Computed values

formula	symmetry	case	method	mean density of states in a window of roughly ±0.4 eV centred on EF [states/eV per atom]
Au1 Cu3	I4/mmm	-	HSE06	0.236
La2Pt2SbP	P3m1	neutral Sb-on-P antisite, 24-atom cell	PBEsol	0.382
Ba1 Cu1 Te2	P4/nmm	-	OFR2	0.339
La1 N2 Rh2 Sr1	P-4m2	neutral N_i, 24-atom cell	LDA	0.470